Simulation summary

With HSE06+D3(BJ), we obtain for a neutral Sn-on-S antisite (site 5 of 9) in Sn4PtS9Se (space group P3m1) (45-atom cell, from the pure elements) (remark: doubtful: it includes the strain energy of another functional's geometry) a formation energy of 2.29 eV.
With HSE06+D3, we obtain for Zr3Hf3S2Se10 (space group Cm) a mean distance from Zr to its 6 nearest neighbours of 2.660 Å and a mean distance from Hf to its 6 nearest neighbours of 2.640 Å.
Calculations on K2RbFrBrCl3 (space group Pm) with HSE06 hybrid DFT yield an energy of mixing from FrRbK2Cl4 and FrRbK2Br4 in the P2/m structure of 1.732 meV/atom.
Calculations on P substituting for Se (next to 3 Pt) in Sn3PtS6Se2 (space group P3m1) (1 in 6) with PET-OMat-S+D3(BJ) (machine-learned potential) yield a substitution energy of 0.68 eV.
With DFT (PBEsol), we obtain for a (100) surface slab of Pt7Rh3 (about 14 Å thick ({110} on the underlying cubic axes), with Au for the outermost Pt) a work function of 4.96 eV.
With r2SCAN+rVV10, we obtain for the neutral I self-interstitial in TlCaTeI (space group R3m) (28-atom cell) a largest shift of a host atom of 3.026 Å.
Calculations on the (110) surface of CoPtCu2 (space group P4mm) (3.8 Å film) with r2SCAN meta-GGA yield a net magnetic moment of 0.60 μB per atom.
With DFT-LDA, we obtain for Nb substituting for Ti (3-fold site) in Ti4GaC3 (space group P63/mmc) (12.5% Nb) a density of states within about 0.4 eV of the Fermi level of 0.280 states/eV per atom.